DFT results

When La2Ni15Au2 (space group R-3m) is calculated with r2SCAN, the states at the Fermi level per eV per atom of its element (La 5d) is 0.28, the states at the Fermi level per eV per atom of its element (La 4f) is 0.046, the states at the Fermi level per eV per atom of its element (Ni 3d) is 1.26 and the states at the Fermi level per eV per atom of its element (Au 5d) is 0.21.

When C3Ga3Hf4Ti2 (space group C2/c, #15) is calculated with r2SCAN, the states at the Fermi level per eV per atom of its element (Hf 5d) is 0.44, the states at the Fermi level per eV per atom of its element (Ti 3d) is 0.56, the states at the Fermi level per eV per atom of its element (Ga 4s) is 0.022, the states at the Fermi level per eV per atom of its element (Ga 4p) is 0.17 and the states at the Fermi level per eV per atom of its element (C 2p) is 0.040.

We ran r2SCAN+rVV10 on La2NiCuBi4 (space group P-4m2) and found that its states at the Fermi level per eV per atom of its element (La 5d) is 0.41, its states at the Fermi level per eV per atom of its element (La 4f) is 0.11, its states at the Fermi level per eV per atom of its element (Ni 3d) is 0.85, its states at the Fermi level per eV per atom of its element (Cu 3d) is 0.11, its states at the Fermi level per eV per atom of its element (Bi 6s) is 0.021 and its states at the Fermi level per eV per atom of its element (Bi 6p) is 0.36.

We ran r2SCAN on GeMg4Sn3Sr2 (space group P-4m2, #115) and found that its states at the Fermi level per eV per atom of its element (Sr 4d) is 0.15, its states at the Fermi level per eV per atom of its element (Sn 5s) is 0.022, its states at the Fermi level per eV per atom of its element (Sn 5p) is 0.47, its states at the Fermi level per eV per atom of its element (Ge 4s) is 0.063 and its states at the Fermi level per eV per atom of its element (Ge 4p) is 0.45.